DFT results

We ran r2SCAN meta-GGA on Cs2PtCl5 [P4/mmm] and found that its calculated energy gap is 0.0 eV.
When Zn2SnSeS3 [Cm] is calculated with HSE06 hybrid DFT, the calculated energy gap is 2.0 eV.